First-principles data

r2SCAN meta-GGA run on amorphous In-Ga-Zn oxide (In:Ga:Zn = 1:3:2), O atom (bonded to 1 Ga and 2 Zn; to 2 Ga and 2 Zn without the defect; 2.86 Å from the defect) at an O vacancy (charge +2; the missing O was bonded to 3 Ga; nearest metals Ga at 1.7 Å, Ga at 1.9 Å, Zn at 3.1 Å, Zn at 3.3 Å and Ga at 3.4 Å) (remark: not checked against measurements; a learned potential made the glass; includes a lasting rearrangement of the glass; without the cell's charged background, about 0.2 eV higher per unit of positive charge; with the core hole its sign may differ) finished: O 1s BE shift (initial state only) vs. mean O BE of the defect-free film = -0.29 eV, initial-state O 1s core-level shift (CLS) from the same atom's binding energy in the pristine structure = -0.91 eV
r2SCAN meta-GGA run on amorphous InGaZnO4 of low density (4.75 g/cm³), O atom (bonded to 1 In and 3 Zn; 3.62 Å from the defect) at an O vacancy holding one H (charge +1; as H on metal; the missing O was bonded to 2 In and 1 Ga; nearest metals Ga at 1.8 Å, In at 2.3 Å, In at 2.4 Å, Ga at 3.3 Å and Zn at 3.4 Å) (remark: not checked against measurements; a learned potential made the glass; without the cell's charged background, about 0.2 eV higher per unit of positive charge; with the core hole its sign may differ) finished: O 1s BE shift (initial state only) vs. mean O BE of the defect-free film = -0.12 eV, initial-state O 1s core-level shift (CLS) from the same atom's binding energy in the pristine structure = 0.07 eV
r2SCAN meta-GGA run on amorphous In-Ga-Zn oxide (In:Ga:Zn = 4:1:1), O atom (bonded to 3 In and 1 Ga; 2.73 Å from the defect) at an O vacancy (charge 0; the missing O was bonded to 3 In and 1 Ga; nearest metals Ga at 1.5 Å, In at 1.8 Å, In at 2.3 Å, In at 2.8 Å and In at 3.8 Å) (remark: not checked against measurements; a learned potential made the glass; with the core hole its sign may differ) finished: O 1s BE shift (initial state only) vs. mean O BE of the defect-free film = 0.50 eV, initial-state O 1s core-level shift (CLS) from the same atom's binding energy in the pristine structure = -0.10 eV
r2SCAN meta-GGA run on amorphous In-Ga-Zn oxide (In:Ga:Zn = 2:1:1), O atom (bonded to 1 In, 1 Ga and 1 Zn; 2.98 Å from the defect) at an O vacancy holding one H (charge -1; as H on metal; the missing O was bonded to 2 In and 2 Zn; nearest metals Zn at 1.5 Å, In at 2.1 Å, In at 2.2 Å, Zn at 2.4 Å and In at 3.4 Å) (remark: not checked against measurements; a learned potential made the glass; it may ionize in a larger cell; metals trap two of the electrons, and in HSE06 such forms are almost never as stable as charge +1; without the cell's charged background, about 0.2 eV higher per unit of positive charge; with the core hole its sign may differ) finished: O 1s BE shift (initial state only) vs. mean O BE of the defect-free film = -0.28 eV, initial-state O 1s core-level shift (CLS) from the same atom's binding energy in the pristine structure = 0.11 eV
r2SCAN meta-GGA run on amorphous oxide with a metal composition of In:Ga:Zn = 5:1:6, O atom (bonded to 1 In, 1 Ga and 1 Zn; 3.11 Å from the defect) at an O vacancy (charge +2; the missing O was bonded to 1 In, 1 Ga and 2 Zn; nearest metals Zn at 2.0 Å, Ga at 2.1 Å, In at 2.3 Å, Zn at 2.8 Å and Zn at 3.0 Å) (remark: not checked against measurements; a learned potential made the glass; without the cell's charged background, about 0.2 eV higher per unit of positive charge; with the core hole its sign may differ) finished: O 1s BE shift (initial state only) vs. mean O BE of the defect-free film = 0.17 eV, initial-state O 1s core-level shift (CLS) from the same atom's binding energy in the pristine structure = 0.37 eV
r2SCAN meta-GGA run on amorphous In2O3, O atom (bonded to 3 In; 3.09 Å from the defect) at interstitial H (charge +1; as a hydroxyl; nearest metals In at 2.6 Å, In at 2.6 Å, In at 2.9 Å, In at 3.0 Å and In at 3.2 Å) (remark: not checked against measurements; a learned potential made the glass; without the cell's charged background, about 0.2 eV higher per unit of positive charge; with the core hole its sign may differ) finished: O 1s BE shift (initial state only) vs. mean O BE of the defect-free film = -0.36 eV, initial-state O 1s core-level shift (CLS) from the same atom's binding energy in the pristine structure = -0.03 eV
r2SCAN meta-GGA run on a-InGaO (In:Ga = 1:1), O atom (bonded to 2 In and 1 Ga; 3.55 Å from the defect) at interstitial H (charge +1; as a hydroxyl; nearest metals In at 2.6 Å, Ga at 2.8 Å, In at 2.8 Å, Ga at 3.0 Å and Ga at 3.0 Å) (remark: not checked against measurements; a learned potential made the glass; without the cell's charged background, about 0.2 eV higher per unit of positive charge; with the core hole its sign may differ) finished: O 1s BE shift (initial state only) vs. mean O BE of the defect-free film = -0.04 eV, initial-state O 1s core-level shift (CLS) from the same atom's binding energy in the pristine structure = -0.01 eV
r2SCAN meta-GGA run on amorphous Ga2O3, O atom (bonded to 3 Ga; 2.20 Å from the defect) at an O vacancy holding two H (charge +2; as one H on metal and a hydroxyl; the missing O was bonded to 4 Ga; nearest metals Ga at 1.8 Å, Ga at 2.1 Å, Ga at 2.2 Å, Ga at 2.4 Å and Ga at 3.3 Å) (remark: not checked against measurements; a learned potential made the glass; without the cell's charged background, about 0.2 eV higher per unit of positive charge; with the core hole its sign may differ) finished: O 1s BE shift (initial state only) vs. mean O BE of the defect-free film = -0.06 eV, initial-state O 1s core-level shift (CLS) from the same atom's binding energy in the pristine structure = 0.68 eV
r2SCAN meta-GGA run on amorphous oxide with a metal composition of In:Ga:Zn = 3:1:1, O atom (bonded to 2 In and 2 Ga; 3.04 Å from the defect) at interstitial H (charge +1; as a hydroxyl; nearest metals In at 2.6 Å, Zn at 2.7 Å, In at 2.7 Å, Ga at 2.7 Å and In at 2.8 Å) (remark: not checked against measurements; a learned potential made the glass; without the cell's charged background, about 0.2 eV higher per unit of positive charge; with the core hole its sign may differ) finished: O 1s BE shift (initial state only) vs. mean O BE of the defect-free film = 0.31 eV, initial-state O 1s core-level shift (CLS) from the same atom's binding energy in the pristine structure = 0.11 eV
r2SCAN meta-GGA run on amorphous oxide with a metal composition of In:Ga:Zn = 2:3:1, O atom (bonded to 2 In and 1 Ga; 2.55 Å from the defect) at an O vacancy holding one H (charge -1; as H on metal; the missing O was bonded to 1 In and 2 Ga; nearest metals Ga at 2.0 Å, In at 2.1 Å, Ga at 2.2 Å, Ga at 2.6 Å and Ga at 3.4 Å) (remark: not checked against measurements; a learned potential made the glass; it may ionize in a larger cell; metals trap two of the electrons, and in HSE06 such forms are almost never as stable as charge +1; without the cell's charged background, about 0.2 eV higher per unit of positive charge; with the core hole its sign may differ) finished: O 1s BE shift (initial state only) vs. mean O BE of the defect-free film = -0.57 eV, initial-state O 1s core-level shift (CLS) from the same atom's binding energy in the pristine structure = 0.10 eV
r2SCAN meta-GGA run on a-InZnO (In:Zn = 1:1), O atom (bonded to 4 In; 3.43 Å from the defect) at an O vacancy holding one H (charge +1; as H on metal; the missing O was bonded to 3 In and 1 Zn; nearest metals Zn at 1.9 Å, In at 2.2 Å, In at 2.6 Å, In at 2.7 Å and Zn at 2.7 Å) (remark: not checked against measurements; a learned potential made the glass; without the cell's charged background, about 0.2 eV higher per unit of positive charge; with the core hole its sign may differ) finished: O 1s BE shift (initial state only) vs. mean O BE of the defect-free film = 0.09 eV, initial-state O 1s core-level shift (CLS) from the same atom's binding energy in the pristine structure = 0.16 eV
r2SCAN meta-GGA run on a-GaZnO (Ga:Zn = 1:5), O atom (bonded to 1 Ga and 3 Zn; 2.57 Å from the defect) at an O vacancy (charge 0; the missing O was bonded to 1 Ga and 2 Zn; nearest metals Ga at 1.6 Å, Zn at 1.7 Å, Zn at 2.4 Å, Zn at 2.8 Å and Zn at 2.8 Å) (remark: not checked against measurements; a learned potential made the glass; with the core hole its sign may differ) finished: O 1s BE shift (initial state only) vs. mean O BE of the defect-free film = 0.54 eV, initial-state O 1s core-level shift (CLS) from the same atom's binding energy in the pristine structure = -0.03 eV